Simulation summary

- breakdown of CHCHCHCCHCH already adsorbed on ruthenium (10-11) into CHCHCCH* and C2H2*: harmonic transition-state theory on RPBE//rev-vdW-DF2 base-10 logarithm of the forward reaction rate constant in s⁻¹ at 200 °C 6.8, base-10 logarithm of the forward reaction rate constant in s⁻¹ at 300 °C 7.9, base-10 logarithm of the forward reaction rate constant in s⁻¹ at 400 °C 8.7, 300 °C reverse rate constant per site at unit coverages, log10(k/s⁻¹) 4.2
- clean Si-terminated LaSi2(001) surface (ThSi2-type structure), cut with its top layer 1.09 Å above the next (Si) layer, primitive surface cell: r²SCAN relative change of the spacing between the first and second atomic layers on relaxation 12.4 %
- initially bare (110)-oriented rutile SnO2 after a surface uptake of 3.1 × 10¹⁴ HCl/cm², 1.29 nm² cell: RPBE//r²SCAN+rVV10 (remark: sensitive to the slab's thickness) vacuum potential energy step change from the unmodified surface, relative to the deep-slab potential 0.10 eV
- TaCl5 adsorbed on Si(111), with one CH3 on each top Si atom, coverage 0.87 per nm², intact: r²SCAN+rVV10 (remark: not checked against measurements; the gap nearly closes, so it's sensitive to the cell and method) E_ads (negative for stable adsorption) -0.41 eV
- amorphous SiO2 with 4.1 OH per nm², reaction RuCpEt(CO)2 → Ru(C5H5)Et(CO)* + CO (RuCpEt(CO)2 = dicarbonyl(cyclopentadienyl)(ethyl)ruthenium) at a full inhibitor layer of (dimethylamino)trimethylsilane (bound by SiMe3(NMe2) + H* → SiC3H9* + C2H7N; 2.8 per nm²), less one molecule per cell,, 1.45 nm² cell: HSE06-D3(BJ)//r²SCAN+rVV10 (remark: not checked against measurements; one patch of a glass that a learned potential made; the slab has a lower form) saddle-point energy relative to the isolated reactants 1.72 eV, surface reaction barrier starting from the adsorbed state 2.53 eV, ETS(inhibited) − ETS(uninhibited), each at its best site 0.42 eV, E(adsorbed products) − E(separated reactants) 1.37 eV, ΔE, separated reactants → separated products 1.58 eV
- fluorinated hexagonal La2O3(0001), with 15.0 F per nm², band of the La-F stretch of F bonded to three La (one mode per cell), 1.2 nm² cell: rev-vdW-DF2 (remark: such values missed their lab check in r2SCAN+rVV10; one of several forms of this termination; less sure, as it couples to atoms that were held) harmonic normal-mode frequency 349 cm⁻¹
- glassy In2O3, O atom (of those within 4 Å) whose 1s level changes most at an O vacancy (charge +2): r²SCAN with a full core hole (remark: such values missed their lab check; a learned potential made the glass; some sites aren't minima in HSE06; some sites include a lasting rearrangement of the glass) average shift in the center of gravity of the O K-edge absorption spectrum relative to the same atom without the defect (16 sites) -0.08 eV, change in centroid energy of an atom's O K-edge absorption on introducing the defect, lowest of 16 sites -0.52 eV, highest value over 16 sites of the oxygen K-edge X-ray absorption centroid shift, referenced to the same atom without the defect 0.34 eV, site-to-site variation in the centroid shift of the oxygen K-edge absorption spectrum (1σ, 16 sites) 0.25 eV, shift of the centroid of the O K-edge absorption (relative to the same atom without the defect, mean over the 9 sites where it's bonded to 3 In) -0.05 eV, shift of the centroid of the O K-edge absorption (relative to the same atom without the defect, mean over the 7 sites where it's bonded to 4 In) -0.13 eV
- NH3 adsorbed on Mo(110) precovered with 1.7 C6H6 per nm², 1.75 nm² cell: rev-vdW-DF2 minimum bond length from adsorbed-species nitrogen to surface molybdenum 2.31 Å, adsorbate N–H bond length 1.03 Å